DFT results

formula	system	functional	remark	result
an isolated pair of neutral S and In atoms	lowest electronic state found, head-on collision, by centre-of-mass energy	scalar-relativistic CCSD(T)	not checked against measurements	distance of closest approach at 1 eV 1.768 Å; distance of closest approach at 3 eV 1.695 Å; distance of closest approach at 10 eV 1.539 Å; distance of closest approach at 30 eV 1.320 Å; distance of closest approach at 100 eV 1.037 Å; distance of closest approach at 300 eV 0.803 Å
an isolated pair of neutral Cl and Tc atoms	lowest electronic state found, head-on collision, by centre-of-mass energy	scalar-relativistic ωB97M-V	not checked against measurements	distance of closest approach at 1 eV 1.703 Å; distance of closest approach at 3 eV 1.638 Å; distance of closest approach at 10 eV 1.494 Å; distance of closest approach at 30 eV 1.280 Å; distance of closest approach at 100 eV 1.020 Å; distance of closest approach at 300 eV 0.794 Å
isolated C⁰–Nb⁰ atom pair	b = 0 trajectory on the lowest electronic state found, as a function of relative translational energy	scalar-relativistic Hartree-Fock	not checked against measurements	distance of closest approach at 1000 eV 0.3995 Å; distance of closest approach at 3000 eV 0.2544 Å
an isolated pair of neutral As and Pb atoms	lowest electronic state found, head-on collision, by centre-of-mass energy	scalar-relativistic CCSD(T)	not checked against measurements; lacks spin-orbit coupling, which matters here	distance of closest approach at 1 eV 1.939 Å; distance of closest approach at 3 eV 1.851 Å; distance of closest approach at 10 eV 1.674 Å; distance of closest approach at 30 eV 1.452 Å; distance of closest approach at 100 eV 1.181 Å